Calculated properties

* Al on the Sc site at the Σ11 (113)[11̄0] symmetric tilt grain boundary in L1_2 Al₃Sc, a single antisite in a boundary cell of area 1.11 nm²: DFT-r2SCAN (remark: not checked against measurements) Rice-Wang strengthening energy per antisite atom (positive = strengthening, negative = embrittling), antisite atom at its most stable site on either fracture surface -0.22 eV, work-of-separation change per unit area with the antisite atom at its lowest-energy site on either fracture surface -0.03 J/m2, surface segregation energy of an antisite defect in bulk Al₃Sc, most stable site on either fracture surface, negative if bound -1.23 eV
* gas-phase reaction MoO2(acac)2 + NH3 → MoO2(NH2)(acac) + Hacac, acac: acetylacetonato: ωB97M-V (remark: not checked against measurements; the saddle lies below the separated products; the barrier from the reactants' complex may be much higher) one-step barrier height in enthalpy at 298 K with respect to the free reactants 22.5 kJ/mol, GTS − ΣG(separated reactants) at 298 K and 1 bar, one step 72 kJ/mol, GTS − ΣG(separated reactants) at 500 K and 1 bar, one step 105 kJ/mol, GTS − ΣG(separated reactants) at 700 K and 1 bar, one step 138 kJ/mol, ΔS‡ (298 K, 1 bar), one step, relative to separated reactants -165 J/(mol K)
* aqueous conversion of [SiO2F2]²⁻ (tetrahedral, singlet) to [SiOF2(OH)2]²⁻ (trigonal bipyramidal, singlet), any H2O consumed or released counted as liquid water: PBE0-D3(BJ)/SMD//B3LYP-D4 with no outer waters (remark: not checked against measurements) standard free energy change ΔG° at 25 °C 15.9 kJ/mol
* hydroxylated monoclinic ZrO₂(1̄11) with 4.5 bridging OH nm⁻², reaction O-H* + Ru(tmm)(CO)3 → O-Ru(CO)3(tmm·H)* (Ru(tmm)(CO)3 = tricarbonyl(trimethylenemethane)ruthenium) at a full inhibitor layer of trimethoxy(propyl)silane (bound by Si(nPr)(OMe)3 + H* → SiC5H13O2* + CH4O; 2.3 per nm²), less one molecule per cell,, surface cell area 1.33 nm², p = 10 Pa: transition-state theory on optB88-vdW//r²SCAN+rVV10 (remark: not checked against measurements; from a constrained structure, not a true saddle; the product can fall back, so it assumes a further step that takes 1 s; the true top may be higher; with estimated vibrations) log10 of the net turnover frequency in s⁻¹ at 150 °C, neglecting competing reactions -8.6, log10 of the net turnover frequency in s⁻¹ at 250 °C, neglecting competing reactions -8.4, log10 of the net turnover frequency in s⁻¹ at 350 °C, neglecting competing reactions -9.1
* orthorhombic HfO₂(100)/amorphous SiO₂ stack, O atom (bonded to 1 Si at 1.61 Å and 1 Hf at 2.14 Å with an angle of 125°; 0.7 Å into the amorphous SiO2 from the interface) in a stack: DFT-HSE06 (remark: one small model of the interface) IAO-derived net atomic charge q(O) in the ground state -0.91 e
* reaction Al(CH3)(Cp)* → Al(Cp)* + CH3* on Al/Rh-terminated RhAl(110): harmonic transition-state theory on rev-vdW-DF2 (remark: this method missed its lab check on barriers) log₁₀ of the forward rate constant kf (s⁻¹) at 200 °C 1.0, log₁₀ of the forward rate constant kf (s⁻¹) at 300 °C 3.3, log₁₀ of the forward rate constant kf (s⁻¹) at 400 °C 4.9, 300 °C reverse rate constant per site at unit coverages, log10(k/s⁻¹) 4.7
* In₂O₃ with an amorphous structure, In atom (bonded to 6 O; 3.33 Å from the defect) at interstitial H (charge +1; as a hydroxyl; nearest metals In at 2.4 Å, In at 2.4 Å, In at 2.8 Å, In at 2.9 Å and In at 3.3 Å): HSE06 on r²SCAN geometries (remark: such values missed their lab check, which had only other elements; a learned potential made the glass) quadrupole coupling constant C_Q of ¹¹⁵In 194 MHz
* Sn interstitial in a-Ru₃₇Ta₃₇N₂₆, relaxation started from the biggest holes in the network, averaged over sites: PBEsol on r²SCAN geometries (remark: the same calculation in r2SCAN missed its lab check; a learned potential made the glass; other atoms move most in some hops; single hops understate the barrier to diffusion) Em of the easiest single hop 2.29 eV, insertion energy at the transition state of the easiest hop, with respect to bulk Sn 3.82 eV
* third intermediate in the aqueous cleavage of the Si-N bond of Si(NH2)2(OH)-NHSiH3 (a cluster model of silicon nitride) by water (helped by H2SO4), 3 further explicit waters, etchant at 1 mol/L, its parts already together, associative path; at this point: adduct: ωB97M-V/SMD//B3LYP-D4 WBI of the Si–N bond to the leaving group 0.56, charge of the central Si in Knizia's intrinsic atomic orbital scheme 1.81 e, IAO partial charge of the leaving nitrogen atom -0.98 e
* amorphous In-Ga-Zn-O (In:Ga:Zn = 4:2:3), In atom (bonded to 5 O; 3.75 Å from the defect) at an O vacancy holding one H (charge -1; as H on metal; the missing O was bonded to 3 In; nearest metals In at 1.4 Å, In at 2.1 Å, In at 2.3 Å, Zn at 2.9 Å and Zn at 3.3 Å): DFT-r2SCAN (remark: such values missed their lab check, which had only other elements; a learned potential made the glass; it may ionize in a larger cell; metals trap two of the electrons, and in HSE06 such forms are almost never as stable as charge +1) quadrupole coupling constant C_Q of ¹¹⁵In -215 MHz, quadrupolar asymmetry parameter ηQ 0.31
* one Ne atom on free-standing monolayer h-BN with a single B vacancy, at the transition state for passing through: RPBE-D3(0) on r²SCAN+rVV10 geometries total spin magnetic moment 1 μ_B, size of the largest atomic moment that opposes the main one (in its PAW sphere) 0.61 μB, size of the largest atomic moment (in its PAW sphere) 0.62 μB
* reaction Ir(MeCp)(chd)* → Ir(chd)* + (MeCp)* on Ir(111) precovered with 3.7 NH per nm², 1.61 nm² cell, chd: 1,3-cyclohexadiene: rev-vdW-DF2 (remark: the search may have missed a lower arrangement of the layer; DFT didn't follow the whole path) dTS(Ir-C), breaking bond 2.16 Å, imaginary frequency of the transition state (magnitude, rigid slab) 209 cm^-1, Bader charge on the adsorbate in the transition state (net) 0.18 e, ΔZPE‡ (forward) -0.11 eV